DFT results

When Ti diffusion along the Σ3 (112)[1-10] symmetric tilt grain boundary in bcc Mo is calculated with DFT-r2SCAN (remark: this method missed its lab check), the Ti_Mo–V_Mo pair migration barrier along [1-10] is 1.43 eV and the Ti_Mo–V_Mo pair migration barrier along [11-1] is 1.30 eV.